Computed values

crystal	symmetry	theory	remark	hole effective mass (harmonic mean over directions) [m_0]
BaPbN2C2S2Cl2	Pm	DFT (LDA)	doubtful	0.925